r2SCAN predicts that YAg3Al2 [P6/mmm] has a calculated density of 6.73 g/cm³, an energy relative to competing phases of 73 meV atom⁻¹ and a DOS at EF of 0.41 per eV per atom.

r2SCAN gives Y4PdTe4 [P-43m] a calculated density of 6.41 g/cm³, an energy relative to competing phases of 178 meV atom⁻¹, an atomization energy per atom of 4.64 eV atom⁻¹ and a DOS at EF of 0.54 per eV per atom.

r²SCAN+rVV10 predicts that Zr10Sb6I [P-31m] has a calculated density of 7.78 g/cm³, an atomization energy per atom of 5.36 eV atom⁻¹ and a DOS at EF of 0.705 per eV per atom.

r2SCAN gives Na2Mg2Br3Cl3 [R3] a calculated density of 2.98 g/cm³, an energy relative to competing phases of 55 meV atom⁻¹ and an atomization energy per atom of 3.24 eV atom⁻¹.

r2SCAN predicts that TiCu4Au [F-43m] has a calculated density of 10.57 g/cm³, an atomization energy per atom of 4.10 eV atom⁻¹ and a DOS at EF of 0.776 per eV per atom.

r2SCAN gives RbNa2B3O6 [C2/c] a calculated density of 2.77 g/cm³, an energy relative to competing phases of 33 meV atom⁻¹ and an atomization energy per atom of 5.61 eV atom⁻¹.

r2SCAN gives K2Cr2O7 [C2/m] a calculated density of 2.41 g/cm³, an energy relative to competing phases of 29 meV atom⁻¹ and an atomization energy per atom of 4.60 eV atom⁻¹. Experimentally, K2Cr2O7 (P-1) has a density of 2.69 g/cm³ (277 K) and a cohesive energy of 4777.4 kJ/mol (298 K).

r²SCAN+rVV10 predicts that TiSi2O6 [C2/c] has a calculated density of 2.78 g/cm³, an energy relative to competing phases of 65 meV atom⁻¹ and an atomization energy per atom of 6.61 eV atom⁻¹.

r²SCAN+D4 predicts that Bi3CdO5I [P2_1] has a calculated density of 7.80 g/cm³.

r2SCAN gives SrLaPt2Sb2 [P-3m1] (no spin) a calculated density of 8.99 g/cm³, an atomization energy per atom of 4.92 eV atom⁻¹ and a DOS at EF of 0.232 per eV per atom.

r²SCAN+rVV10 predicts that TlF [P4_2/m] has a calculated density of 8.92 g/cm³, an energy relative to competing phases of 30 meV atom⁻¹ and an atomization energy per atom of 3.48 eV atom⁻¹. Experimentally, TlF (Pbcm) has a cohesive energy of 582 kJ/mol (heats of formation). Experimentally, TlF (α) has a density of 8.36 g/cm³.

r²SCAN+rVV10 predicts that AsS [Ccc2] has a calculated density of 3.73 g/cm³ and an atomization energy per atom of 3.12 eV atom⁻¹. In the lab, AsS (realgar, P21/c) shows a density of 3.56 g/cm³.